First-principles data

At the hybrid DFT (HSE06) level, B on Si's site next to Mg on Si's site in α-quartz SiO2 (space group P3221) (charge 0, spin 1/2, about C1 symmetry, nucleus: O with 1 O at 1.33 Å and 1 Si at 1.72 Å, 1.33 Å from the atom with the most spin) shows a p-orbital spin population in the atom's PAW sphere of 0.268 electrons.